{"compound": "Al on an interfacial Si site (coincidence interface, Si-terminated CoSi2(111) / N-terminated WC-type TaN(0001))", "system": "1 solute per 0.86 nm², 7:12 surface unit cell match, twist angle 10.9°, TaN strain -2.2% and -2.2%", "method": "DFT (PBEsol)", "remark": "the same calculation in r2SCAN missed its lab check; an idealized interface, with no sites tried inside the TaN; a lower structure may exist; the clean interface may be only metastable; the conductor would break within itself first; the fracture surfaces are metastable", "Rice-Wang change in work of separation per solute atom, solute on the TaN fracture surface (negative if embrittling) [eV]": -0.12}
{"compound": "hafnium diboride", "space_group": "P6/mmm", "system": "F trapped at a vacancy of B, F with 3 Hf and 4 B neighbors", "method": "RPBE on rescaled r2SCAN geometries", "remark": "not checked against measurements", "interstitial F–vacancy binding energy without zero-point correction (positive = attractive) [eV]": 3.12, "F–vacancy binding energy (relative to interstitial F, positive for attraction, with r2SCAN ZPE correction) [eV]": 3.12}
{"compound": "copper dialuminide", "space_group": "I4/mcm", "system": "free-standing 0.8 nm thick (100) film, 8-atomic-layer slab with two Al-terminated surfaces, each cleaved 1.09 Å above the underlying Al layer, top side carrying an ordered Cl adlayer of 3.5 × 10¹⁴ atoms/cm²", "method": "r2SCAN meta-GGA", "remark": "this method missed its lab check on elements' work functions", "WF (avg. of top and bottom faces) [eV]": 4.95}
{"compound": "dimolybdenum carbide", "space_group": "Pbcn", "system": "vacancy-assisted Sb migration, substituting for Mo, with an Mo vacancy partner, cell setting a < c < b", "method": "r2SCAN meta-GGA", "Bader charge of Sb in the lowest-energy configuration [e]": -0.02, "magnetic moment of Sb in the lowest-energy state [Bohr magnetons]": 0, "relaxation volume Ω_rel of the lowest-energy state [Å3]": 1.1, "shortest Sb–Mo interatomic distance in the most stable configuration [angstrom]": 2.64, "shortest Sb–C interatomic distance in the most stable configuration [angstrom]": 2.76}
{"compound": "magnesium oxide", "system": "(F_O–B_Mg) defect complex, charge +2, Cs symmetry, local vibrational mode: the 4th highest of 4", "method": "r2SCAN meta-GGA", "kinetic energy distribution (KED) fraction for the B atom in the defect": 0.58, "modal KE fraction (O neighbour, 1.40 Å from defect B)": 0.08, "mode kinetic energy fraction on O at 1.41 Å from the defect B atom (higher value of 2 such neighbors)": 0.08, "proportion of the vibrational mode's kinetic energy carried by an O neighbour 1.41 Å away from the B of the defect (lesser share of 2 such neighbours)": 0.08, "displacement angle θ relative to ⟨111⟩ (defect B) [degrees]": 2}
{"compound": "gaseous AlMe2(CH2tBu)", "system": "name: dimethyl(neopentyl)aluminium", "method": "binary-encounter-Bethe (BEB) theory on G0W0 levels//ωB97X-D3(BJ)", "remark": "not checked against measurements", "total cross section for ionization by electron impact at 10 eV [Å²]": 0.0829, "total cross section for ionization by electron impact at 12 eV [Å²]": 0.803, "total cross section for ionization by electron impact at 15 eV [Å²]": 3.48, "total cross section for ionization by electron impact at 20 eV [Å²]": 9.48, "total cross section for ionization by electron impact at 30 eV [Å²]": 17.7, "total cross section for ionization by electron impact at 50 eV [Å²]": 23.9}
{"compound": "α-alumina", "space_group": "R-3c", "system": "point defect Re_Al, overall spin moment 2 μB when the defect charge is +2, 3 μB when it is +1", "method": "r2SCAN meta-GGA", "remark": "this method missed its lab check", "(2+/1+) charge transition level above the VBM [eV]": 1.36, "(2+/1+) charge transition level below the CBM [eV]": 5.79}
{"compound": "AlN(10-10) surface with one NH2 on every surface Al atom and one H on every surface N atom", "system": "etch step *Al + *NH + HF(g) + HF(g) → *Al-F + *NH-H + HF(g) (HF splitting its H-F bond over Al and NH, with a second HF as the proton's relay), A_cell = 0.93 nm²", "method": "RPBE//r2SCAN+rVV10", "remark": "not checked against measurements; a higher saddle may lie on the way; other bonds change too; the saddle covers only a later part of the step", "activation energy barrier with the start of the path taken as zero [eV]": 0.72, "transition-state energy minus the sum of the isolated reactant energies [eV]": -0.68, "overall energy barrier (largest increase from any state to a subsequent one, including desorption) [eV]": 1.28}